At the a collision-limit estimate on ωB97M(2)//PBE0-D3(BJ) with Lindemann falloff level, the gas-phase reaction cyclo[CH(CH2CH3)CH2CH2CH2CH2] → cyclo[CH2CH2CH2CH2CH] + C2H5 (remark: not checked against measurements) shows a log₁₀ kub (s⁻¹), upper bound at T = 300 °C and p(N2) = 100 Pa of -12.7.
According to transition-state theory on PBE0-D3(BJ) with Lindemann falloff, the gas-phase reaction Al(Me-amd)(CH3)2 → Al(CH3)3 + CH3NCNCH3 (Me-amd: N,N'-dimethylacetamidinate) (remark: the same calculation in ωB97M-V missed its lab check on main-group rates; the saddle lies below the separated products; a bond opens before this saddle, over an unknown barrier) has a log₁₀ kub (s⁻¹), upper bound at T = 300 °C and p(N2) = 100 Pa of -8.9.